Computed values

compound & space group & system & method & remark & result \\
\hline
Si (silicon) & Fd-3m & ordered B-for-Si substitution (1 per 16 Si sites), neutral Si15B supercell, space group F-43m, uniaxial tension along [111], all other stress components relaxed & DFT (r2SCAN) & - & σ_true (tension, ε = 15%) 20.9 GPa; σ_true (tension, ε = 16.2%) 21.0 GPa; σ_true (tension, ε = 17.5%) 21.0 GPa; σ_true (tension, ε = 18.8%) 20.5 GPa; σ_true (tension, ε = 20%) 19.9 GPa \\
orthorhombic TiSi2 (titanium disilicide) & Fddd & He at a vacancy trap on the Ti sublattice, He coordinated by 10 Si and 4 Ti, vacancy formation energy included, He referenced to He gas and removed Ti to elemental Ti & r2SCAN+rVV10 on rescaled r2SCAN geometries & not checked against measurements & energy of solution ΔE_sol (ZPE not included) 5.45 eV; energy of solution corrected for zero-point vibrations using r2SCAN frequencies 5.55 eV \\
chlorine–calcium neutral-atom pair in isolation & - & zero of energy at infinitely separated atoms, lowest electronic state obtained & scalar-relativistic CCSD(T) & not checked against measurements & E_int at R = 0.45 Å 1050.6 eV; E_int at R = 0.6 Å 485.7 eV; E_int at R = 0.7 Å 318.2 eV; E_int at R = 0.8 Å 207.1 eV; E_int at R = 0.9 Å 132.5 eV; E_int at R = 1 Å 85.87 eV \\
benzaldehyde adsorbed on hydroxylated monoclinic HfO2(-111), with 2.3 terminal OH and 2.3 bridging OH per nm² & - & not dissociated, surface concentration 0.76E14 cm-2 & r2SCAN+rVV10 & - & shortest O-Hf bond length between adsorbate and surface 2.28 Å; maximum change in C–C bond length upon adsorption -0.026 Å; largest change in C-O bond length on adsorption 0.021 Å; largest change in C-H bond length on adsorption -0.010 Å \\
an O vacancy near the interface of amorphous Al2O3 on amorphous InGa3Zn2O8 & - & 2.6 Å into the amorphous InGa3Zn2O8 from interface 1, total charge +1, reaction: H in the O vacancy → the vacancy + H on a nearby anion & hybrid DFT (HSE06) & one path at one site in one model; the products have a lower arrangement; not checked against measurements & reverse activation energy 0.92 eV; reaction energy 0.01 eV \\
[Ti(C4H6NO4)(OH)3(H2O)] in water & - & distorted octahedral, singlet, ligand bound by 1 amine N and 1 carboxyl O, protonated at carboxyl O; ligand, in any protonation state: L-aspartate & ωB97M-V/SMD//B3LYP-D4 with no outer waters & - & Ti IAO atomic charge 1.46 e; intrinsic atomic orbital charge on the L-aspartate ligand -0.40 e; net IAO charge on the coordinated water molecule 0.09 e; mean IAO charge of the hydroxo ligands -0.39 e; most positive IAO partial charge among the hydrogen atoms 0.440 e \\
gas-phase reaction SiH3(nPr) → SiH2 + C3H8 & - & - & transition-state theory on ωB97M-V//PBE0-D3(BJ) & not checked against measurements & log10 of the first-order rate coefficient at the high-pressure limit, in s⁻¹, at 200 °C -18.9; log10 of the first-order rate coefficient at the high-pressure limit, in s⁻¹, at 300 °C -13.2; log10 of the first-order rate coefficient at the high-pressure limit, in s⁻¹, at 400 °C -9.2 \\
N2(a) → 2 N(a) over Mo(110) predosed with Si to 16.9 atoms/nm² & - & 1.12 nm² of surface per periodic cell & harmonic transition-state theory on r2SCAN+rVV10//rev-vdW-DF2 & the same calculation in rev-vdW-DF2 missed its lab check on clean surfaces' barriers; the barrier may be too high, as the path starts above the reactants' lowest state; a lower path, on which other bonds change too, may exist & log₁₀ of the forward rate constant k_f (s⁻¹) at 200 °C -5.7; log₁₀ of the forward rate constant k_f (s⁻¹) at 300 °C -3.2; log₁₀ of the forward rate constant k_f (s⁻¹) at 400 °C -1.4; log10 of the reverse rate coefficient in s⁻¹ per surface site at 300 °C, for unit coverages of the reacting species -14.5; log10 of the fraction of gas-phase collisions with the surface that lead to reaction at 300 °C -15.3 \\
WHF5* + H* -> WF5* + H2* on W (110) & - & - & rev-vdW-DF2 & this method puts whole depositions too far uphill & Δ_rE for separately adsorbed species -0.15 eV \\
ligand dissociation Rh(CH3NC(CH3)NCH2)* → Rh* + CH3NC(CH3)NCH2* on the mixed Al/Rh-terminated (110) face of RhAl & - & - & harmonic transition-state theory on RPBE//rev-vdW-DF2 & an earlier saddle may be higher & log₁₀ of the forward rate constant k_f (s⁻¹) at 200 °C 8.4; log₁₀ of the forward rate constant k_f (s⁻¹) at 300 °C 9.1; log₁₀ of the forward rate constant k_f (s⁻¹) at 400 °C 9.6; log10 of the reverse rate coefficient in s⁻¹ per surface site at 300 °C, for unit coverages of the reacting species 9.1 \\
amorphous In-Ga-Zn oxide (In:Ga:Zn = 1:3:2) & - & In atom (bonded to 6 O; 3.88 Å from the defect) at an O vacancy holding one H (charge +1; as H on metal; the missing O was bonded to 1 Ga and 3 Zn; nearest metals Ga at 1.7 Å, Zn at 2.1 Å, Zn at 2.1 Å, Zn at 2.3 Å and Ga at 3.0 Å) & LAK on r2SCAN geometries & such values missed their lab check, which had only other elements; a learned potential made the glass & ¹¹⁵In nuclear quadrupole coupling constant (C_Q) 279 MHz \\
polar orthorhombic (Pca21) ZrO2 with Ce on 6.25% of the cation sites & - & (111) film at +2% biaxial strain, one quasi-random Zr30Ce2O64 cell, lowest unconstrained path found for polarization reversal in 32 formula units & DFT (LDA) & not checked against measurements & polarisation switching barrier 14.0 meV per formula unit \\
non-crystalline Ga2O3 & - & Ga atom (neighbours O at 1.82, 1.84, 1.84 and 1.87 Å; nearest metal Ga at 3.06 Å; 4.54 Å from the defect) at an O vacancy (charge +1; the missing O was bonded to 3 Ga; nearest metals Ga at 1.7 Å, Ga at 2.5 Å, Ga at 2.6 Å, Ga at 3.6 Å and Ga at 3.6 Å) & LAK on r2SCAN geometries & not checked against measurements; a learned potential made the glass; the isotropic part lacks core polarization; this form is never the stable one in HSE06 & ⁶⁹Ga isotropic hyperfine coupling constant 46.2 MHz; smallest-magnitude principal value of the ⁶⁹Ga hyperfine tensor 44.0 MHz; ⁶⁹Ga hyperfine tensor eigenvalue of second-largest magnitude 44.4 MHz; ⁶⁹Ga hyperfine tensor eigenvalue of greatest magnitude 50.3 MHz \\
the gas-phase reaction Zr(OMe)3(SH) → Zr(OMe)3 + SH & - & - & ωB97M(2)//PBE0-D3(BJ) & not checked against measurements & bond strength as the dissociation enthalpy at T = 298 K 379.9 kJ mol⁻¹ \\
Nb_W–H_ad complex in free-standing monolayer 2H-WSe2 & - & - & hybrid DFT (HSE06) & the same atoms are lower as another defect; a lower bound, as the guest's own compounds aren't counted; not checked against measurements & W-rich neutral formation energy relative to bcc Nb for Nb and gas-phase H2 for H -0.42 eV; Se-rich neutral formation energy relative to bcc Nb for Nb and gas-phase H2 for H -2.36 eV \\
amorphous Si3N4 surface with 4.3 NH2 nm⁻² and 4.3 NH nm⁻² & - & reaction N-H* + GeCl4 → N-GeCl3* + HCl, cell footprint 1.16 nm² & ωB97M-V//r2SCAN+rVV10 & not checked against measurements; its edge-sharing tetrahedra may be unusually reactive; one patch of a glass that a learned potential made; the adsorbed by-product has given its proton to another atom; the slab has a lower form & energy of the adsorbed products relative to the separated reactants -0.48 eV; E_des of the gaseous product 0.29 eV \\